First-principles data

pristine (100) facet of Cu, ordered monolayer of the phosphonic acid C12H27O3P (R-PO(OH)2 → RPO3* + H2, R = dodecyl), 4.51 molecules per nm², 2 per cell by BEEF-vdW on rev-vdW-DF2 geometries (remark: not checked against measurements) → reaction energy per molecule (from the uncoated surface and the gas, negative if favourable) -1.32 eV, work function of the uncoated surface 4.73 eV
clean α-Al2O3(0001) surface, ordered monolayer of the thiol C6HF5S (R-SH → RS* + H*, R = pentafluorophenyl, H* on a surface anion), 2.56 molecules per nm², 1 per cell by optB88-vdW on rev-vdW-DF2 geometries (remark: not checked against measurements) → reaction energy per molecule (from the uncoated surface and the gas, negative if favourable) -2.27 eV